Simulation summary

AuTa3 (space group No. 123) / PBEsol / electronic density of states near the Fermi level (within about 0.2 eV) 0.902 states/eV per atom / average band velocity magnitude at EF 3.686 10⁵ m/s / direction-averaged Drude plasma frequency 4.964 eV / intraband plasma energy for polarisation parallel to the basal plane 4.861 eV / bare c-axis plasma frequency ωp,c 5.163 eV / direction-averaged resistivity scaling figure of merit (ρ0λ) 9.366 10⁻¹⁶ Ω m²
L12 AgPd3, -2.25% biaxial strain parallel to (001), zero out-of-plane strain / r2SCAN / electronic density of states near the Fermi level (within about 0.2 eV) 0.935 states/eV per atom / E_strain 18.09 meV/atom / average in-plane normal stress (+ tensile, − compressive) -8.980 GPa
Nb3MoCo2 (space group Fmm2) / HSE06 / electronic density of states near the Fermi level (within about 0.2 eV) 0.630 states/eV per atom
ZnNiBa2As2 (space group No. 187) / r2SCAN / electronic density of states near the Fermi level (within about 0.2 eV) 0.549 states/eV per atom / direction-averaged Drude plasma frequency 2.713 eV / intraband plasma energy for polarisation parallel to the basal plane 3.135 eV / direction-averaged resistivity scaling figure of merit (ρ0λ) 24.43 10⁻¹⁶ Ω m² / in-plane ρλ product 19.54 10⁻¹⁶ Ω m²